Calculated properties

Calculations on an O atom (bonded to 3 In at 2.03 to 2.15 Å) in amorphous mixed oxide of indium, gallium and zinc in the atomic proportions 3:1:1 (undefected host, quenched structure no. 4) with HSE06 on r²SCAN geometries (remark: such values missed their lab check; a learned potential made the glass) yield a quadrupole coupling C_Q of ¹⁷O of 5.63 MHz.
With HSE06, we obtain for a near-interface V_O at the 4H-SiC(11-20)/SiO2 interface (4.0 Å from interface 2 in a-SiO2, coordinated by 2 Si) (remark: one site in one model; not converged with the cell's size; this method missed its lab check) an effective correlation energy U (charge +1) of -0.79 eV.
With r2SCAN, we obtain for a freestanding [110]-oriented nanowire, 1.04 nm in diameter, of W in Im-3m, no. 229 (24 atoms/cell, 300 K, I ∥ wire axis) (remark: not checked against measurements; magnetic here, unlike the bulk, perhaps spuriously) a ballistic conductance (Fermi level shifted by -0.2 eV) of 8.36 G₀, a ballistic conductance (Fermi level shifted by -0.1 eV) of 8.20 G₀, a ballistic conductance (Fermi level shifted by +0.1 eV) of 7.15 G₀ and a ballistic conductance (Fermi level shifted by +0.2 eV) of 7.00 G₀.
Calculations on Nb(CH3)_ads + H_ads -> Nb_ads + CH4_ads on NbSi2(10-12) (Si-terminated) with optB88-vdW//rev-vdW-DF2 (remark: this method puts whole depositions too far uphill; the surface itself rearranges) yield a reaction energy (each species adsorbed separately) of 0.25 eV.